Calculated properties

r2SCAN meta-GGA predicts that O solute at the (11-21)[1-100] symmetrical tilt grain boundary in hcp Ru (minimum-energy interstitial configuration, one solute per 0.84 nm²) (remark: this method missed its lab check) has a segregation energy from an interstitial site in bulk Ru (negative if bound) of -0.60 eV.
DFT (PBEsol) gives B at the Ru(0001)/TiN(111) coincidence interface with Ti-terminated TiN (Γ = 1/1.01 atoms/nm², 16:13 interface supercell, twisted by 13.9°, TiN lattice strained 0.3% and 0.3%) (remark: not checked against measurements; an idealized interface, with no sites tried inside the TiN) a segregation energy from an interstitial site in bulk Ru (negative if bound) (most stable site) of -1.15 eV.